First-principles data

Li2Ca2SbAs (Pmc21) by r2SCAN+rVV10 => total magnetic moment per atom 0.00 μ_B/atom
cubic Mn4Ir7Ge6 (manganese iridium germanide) (#229) by PBEsol => ΔH_f -0.17 eV per atom
tetragonal Sc5MgCu4 intermetallic (#83), (121) slab by r2SCAN => work function Φ 3.60 eV
rhombohedral Cu3Al4PS6 (#146) by r2SCAN => total magnetic moment per atom 0.00 μ_B/atom
BaTcO3 (P63/mmc), (20-21) surface by r2SCAN => γ_surf 1.19 J/m2
orthorhombic Cs2Ir2PtGe3 (cesium iridium platinum germanide) (#63) by r2SCAN => elastic shear modulus 15 GPa, Young's modulus 40 GPa
orthorhombic SrSiO2(OH)2 (#43) by r2SCAN => average volume per atom 10.8 Å³/atom
BaLa2Ni6B6C3 (I4/mmm), (116) surface, no spin by r2SCAN => work function Φ 3.19 eV
cubic Y3Al3Mo2O12 (yttrium aluminum molybdenum oxide) (#230), (110) slab by r2SCAN+U => γ_surf 2.41 J/m2
tetragonal CoF2 (cobalt fluoride) (#136), neutral Co vacancy defect by r2SCAN+U => change in total supercell magnetisation on introducing a vacancy 1 μ_B
trigonal Mg16Cu9Si2 (magnesium copper silicide) (#149), NSP calculation by r2SCAN => ΔH_f -0.10 eV per atom
hexagonal NaHf2SnB3 (sodium hafnium tin boride) (#187) by r2SCAN => total magnetic moment per atom 0.00 μ_B/atom
monoclinic Ag4HgGe2S7 (#9) by a search for surface states (r2SCAN) (remark: a learned potential puts a cut that couldn't be used 0.13 J/m² lower) => calculated extent of unoccupied surface states into the band gap 0.00 eV
FeCo3Al4 (Im-3m) by r2SCAN => elastic shear modulus 147 GPa, Young's modulus 354 GPa
trigonal Mn2Rh2Sb (manganese rhodium antimonide) (#164), (01-11) slab by RPBE => RPBE-calculated oxygen adsorption energy ΔE_O* -0.29 eV, *CO adsorption energy ΔE from RPBE -1.41 eV, DFT-RPBE adsorption energy of atomic oxygen minus that of CO 1.12 eV
HgIn16Ge7S32 (C2/m) by r2SCANh => total magnetic moment per atom 0.00 μ_B/atom